| Formula | System | Method | Remark | Result |
|---|---|---|---|---|
| amorphous Al2O3 with 7.2 OH per 100 Å² of surface | reaction ethanedithiol → C2H5S2* + H* (by S-H scission; ethanedithiol = 1,2-ethanedithiol), 1.11 nm² surface unit cell | r2SCAN+rVV10 | this method missed its lab check on barriers; one patch of a glass that a learned potential made; the slab has a lower form | transition-state energy relative to the adsorbed state 0.69 eV; transition-state energy relative to the separated reactants -0.37 eV |
| clean p(2×2)-reconstructed Si0.5Ge0.5(100) surface with asymmetric dimers | reaction SiHCl3 → SiHCl2* + Cl*, 1.22 nm² surface unit cell | rev-vdW-DF2//r2SCAN+rVV10 | r2SCAN+rVV10 missed its lab check on barriers; a lower path may exist; one random arrangement of the alloy | transition-state energy relative to the adsorbed state 0.35 eV; transition-state energy relative to the separated reactants -0.05 eV |
| bare TiN(100) | reaction Hf(MeCp)2Me(OMe) → Hf(MeCp)2(OMe)* + Me* (Hf(MeCp)2Me(OMe) = methoxo(methyl)bis(methylcyclopentadienyl)hafnium), 1.16 nm² cell | RPBE//r2SCAN+rVV10 | r2SCAN+rVV10 missed its lab check on barriers; a higher saddle may lie on the way; crowded by its periodic images | transition-state energy relative to the adsorbed state 1.51 eV; transition-state energy relative to the separated reactants 2.54 eV |
| hydrogen-covered Si0.75Ge0.25 (001) surface with 2×1 periodicity, apart from the reaction site, with in-plane lattice constrained to silicon (ε = −1.0%) | reaction Si2H6(g) → SiH3* + SiH3* (dissociative adsorption) at the two atoms of one dimer (bare Ge and bare Ge), surface cell area 2.36 nm² | HSE06-D3(BJ)//r2SCAN+rVV10 | r2SCAN+rVV10 missed its lab check on barriers; one random arrangement of the alloy | forward reaction barrier from the adsorbed state 0.28 eV; transition-state energy relative to the separated reactants -0.32 eV; reverse activation barrier Ea(rev) 2.10 eV; effective energy barrier (largest climb from any state to any later state on the path) 0.28 eV |
| otherwise clean Ge(001)-2×1 under −1.5% in-plane strain | reaction PH2* → PH* + H* (decomposition of an adsorbed fragment; the group's H moves to a surface Ge atom that is two bonds from its site, and its P atom bonds to a surface Ge atom that is two bonds from its site) at the two atoms of one dimer (Ge-PH2 and Ge-H), surface cell area 2.48 nm² | r2SCAN+rVV10 | this method missed its lab check on barriers; a state with two lone dangling bonds may have a lower, spin-polarized form; its electronic state is in doubt; the path was followed in a higher electronic state | forward reaction barrier, Ea,fwd 1.45 eV; reverse activation barrier Ea(rev) 1.04 eV |
| amorphous SiO2 with 4.1 OH per nm² | reaction O-SiH2(NEt2)* → O-SiH3* + EtN=CHMe (β-hydride elimination; following O-H* + SiH2(NEt2)2 → O-SiH2(NEt2)* + HNEt2; the grafted Si is bonded to one O of the surface), 1.45 nm² cell | ωB97M-V//r2SCAN+rVV10 with a CCSD(T) cluster correction | not checked against measurements; one patch of a glass that a learned potential made | forward reaction barrier, Ea,fwd 2.97 eV; backward barrier from the adsorbed products 1.63 eV |
| AlN(0001)-2×2, N adatom structure, H-covered | reaction SiH4(g) + H* → SiH3* + H2(g) (exchange with a surface group; the molecule's H atom bonds to the surface group's H atom, and the rest of the molecule stays on the surface) at a surface N adatom, surface cell area 1.00 nm² | RPBE//r2SCAN+rVV10 | not checked against measurements | forward reaction barrier from the adsorbed state 2.77 eV; transition-state energy relative to the separated reactants 2.88 eV; Ea,overall incl. desorption (largest energy increase from any state to a later one) 2.88 eV |
| otherwise H-covered 4H-SiC(11-20) | reaction C2H2(g) → C2H2* (addition to dangling bonds; one C atom bonds to the bare site) at a bare Si atom, neighbouring C atom carrying H, lateral cell area 1.07 nm² | RPBE//r2SCAN+rVV10 | r2SCAN+rVV10 missed its lab check on barriers; the saddle covers only part of the step; the saddle may be that of another motion | activation energy from the start of the reaction path 0.16 eV; transition-state energy relative to the separated reactants 0.22 eV |
| hydrogenated amorphous silicon carbonitride (a-SiCN:H, 39 at.% H, Si36N22C28H54 cell) | reaction Si-H + NH3 → Si-NH2 + H2 of one molecule with one Si-H bond, averaged over 3 representative bonds | r2SCAN+rVV10 | barely checked against measurements; the glass is a bond-switching model; probably about 0.2 eV too low, to judge by coupled cluster on molecules | ΔE‡ relative to the molecule's lowest minimum beside the bond 1.97 eV |
| otherwise H-saturated Si(001)(2×1) | reaction SiCl3* + H* → SiCl2* + HCl(g) (elimination from an adsorbed fragment; the group's Cl leaves with the other site's H) at neighbouring atoms of two dimers in one row (Si-SiCl3 and Si-H), surface cell area 2.36 nm² | r2SCAN+rVV10 | not checked against measurements; a lower path may exist | forward reaction barrier, Ea,fwd 3.30 eV |
| amorphous Si3N4 with 4.3 NH2 and 4.3 NH per nm² | reaction N-H* + HfCp2Cl2 → N-Hf(C5H5)Cl2* + CpH (HfCp2Cl2 = dichlorobis(cyclopentadienyl)hafnium), 1.16 nm² cell | optB88-vdW//r2SCAN+rVV10 | r2SCAN+rVV10 missed its lab check on barriers; a higher saddle may lie on the way; its edge-sharing tetrahedra may be unusually reactive; one patch of a glass that a learned potential made; the adsorbed and transition states count from slightly different forms of the surface; the slab has a lower form | transition-state energy relative to the adsorbed state 1.63 eV |
| bare monoclinic HfO2(001) | etch step CHF3(g) → CHF2 (on 1 Hf and 1 O) + F (on 2 Hf) (CHF3 breaking its C-F bond), 1.06 nm² cell | rev-vdW-DF2//r2SCAN+rVV10 | not checked against measurements; the surface is metastable, as it has a lower form | intrinsic barrier from the adsorbed state 0.66 eV; transition-state energy relative to the separated reactants 0.20 eV; barrier height for the reverse reaction 3.03 eV; overall activation barrier (maximum energy increase from any state to a subsequent one) 0.66 eV |
| bare W(110) | reaction AlEt3 → C6H14Al* + H* (by C-H scission; AlEt3 = triethylaluminium), 1.13 nm² cell | r2SCAN+rVV10 | this method missed its lab check on barriers; a lower path may exist; a lower, reacted state exists | transition-state energy relative to the adsorbed state 0.36 eV |
| Ir(111) surface, no adsorbates or surface termination groups | reaction AlMe2(OiPr) → AlMe(OiPr)* + Me* (dissociative adsorption), surface cell area 1.02 nm² | rev-vdW-DF2//r2SCAN+rVV10 | r2SCAN+rVV10 missed its lab check on barriers | forward reaction barrier from the adsorbed state 0.05 eV; transition-state energy relative to the separated reactants -2.33 eV; reverse activation barrier Ea(rev) -0.01 eV |
| clean 2×1-reconstructed Si(001) surface with one As atom at the nearest like surface site to which the reaction site is not bonded | reaction BH3(g) → BH2* + H* (dissociative adsorption) at the two atoms of one dimer (bare Si and bare Si), surface cell area 2.36 nm² | rev-vdW-DF2//r2SCAN+rVV10 | r2SCAN+rVV10 missed its lab check on barriers | forward reaction barrier from the adsorbed state 0.06 eV; transition-state energy relative to the separated reactants -1.93 eV; reverse activation barrier Ea(rev) 0.05 eV |
| a-Al2SiO5 | reaction Si-O + H2O → Si-OH + H-O of one molecule with one Si-O bond, one representative site: d(Si–O) = 1.66 Å, attacked Si neighbors 4 O, leaving O neighbors 1 Si + 2 Al, ∠Si–O–X = 106°, 116° from this bond | rev-vdW-DF2 on r2SCAN+rVV10 geometries | barely checked against measurements; a learned potential made the glass; other bonds change too; probably about 0.2 eV too low, to judge by coupled cluster on molecules; the search is unsure in glasses with a metal; the highest of 2 saddles; includes the molecule's move from another atom, where it may react more easily; the attacked bond doesn't fully break; a higher saddle may lie on the way | ΔE‡ relative to the molecule's lowest minimum beside the bond 2.02 eV |
| La2O3 (0001) (hexagonal, hydroxylated, 10.0 OH/nm²) | reaction O-H* + AlCl3 → O-AlCl2* + HCl (first ligand exchange), surface cell area 1.20 nm² | r2SCAN+rVV10 | this method missed its lab check on barriers; the saddle may be that of another motion | activation barrier relative to an intermediate 1.36 eV; transition-state energy relative to the separated reactants -2.86 eV; activation energy of the reverse reaction starting from an intermediate 1.09 eV; Ea,overall incl. desorption (largest energy increase from any state to a later one) 1.80 eV |
| H-covered Ge(001) with 2×1 reconstruction, in which the first atom is dimerized with one As atom | reaction H* + H* → H2(g) (recombinative desorption) at neighbouring atoms of two dimers in one row (Ge-H and Ge-H), bare As (no H), cell area 2.56 nm² | rev-vdW-DF2//r2SCAN+rVV10 | r2SCAN+rVV10 missed its lab check on barriers | forward reaction barrier, Ea,fwd 1.32 eV; backward barrier from the adsorbed products 0.30 eV |
| amorphous Ta2O5 with 4.7 OH per nm² | reaction Ru(C6H6)(chd) → Ru(C6H6)* + chd (Ru(C6H6)(chd) = (benzene)(1,3-cyclohexadiene)ruthenium), 1.27 nm² cell | rev-vdW-DF2//r2SCAN+rVV10 | r2SCAN+rVV10 missed its lab check on barriers; a lower path may exist; one patch of a glass that a learned potential made; the saddle may be that of another motion; the slab has a lower form | transition-state energy relative to the adsorbed state 2.39 eV; transition-state energy relative to the separated reactants 1.32 eV |
| bare Ru(0001) | reaction PhNMe2 → C8H10N* + H* (by C-H scission; PhNMe2 = N,N-dimethylaniline), 1.01 nm² cell | optB88-vdW//r2SCAN+rVV10 | r2SCAN+rVV10 missed its lab check on barriers | transition-state energy relative to the adsorbed state 0.82 eV; transition-state energy relative to the separated reactants -2.04 eV |